Computed values

[SevenNet-l3i5 (machine-learned potential)] Cu2ZrF8 (space group I422): bulk modulus = 42 GPa
[DFT (PBEsol)] La4In2O (space group I4/mmm): bulk modulus = 57 GPa
[PET-OMat-S+D3(BJ) (machine-learned potential)] MgHgZn2Te3Se (space group Cm): bulk modulus = 45 GPa
[Stillinger-Weber (force field)] Cd8S6TeSe (space group Pm): bulk modulus = 58 GPa
[r2SCAN meta-GGA] La4Ir3RhAu2 (space group Cm): bulk modulus = 92 GPa
[DFT (PBEsol)] MgNb3O8 (space group Cm): bulk modulus = 151 GPa
[rev-vdW-DF2] Ga2Te2S3 (space group C2/m): bulk modulus = 22 GPa
[DFT (PBEsol)] CdSiPAs (space group Cc): bulk modulus = 75 GPa
[DFT (PBEsol)] TiWNi2Si2 (space group P21/m): bulk modulus = 224 GPa
[PET-OMat-S (machine-learned potential)] Ti2Co3Al2 (space group R3m): bulk modulus = 127 GPa
[DFT (PBEsol)] LaAu2In2 (space group I4/mmm): bulk modulus = 91 GPa
[MACE-MPA-0 (machine-learned potential)] W2Au10ZnPd3 (space group Amm2): bulk modulus = 142 GPa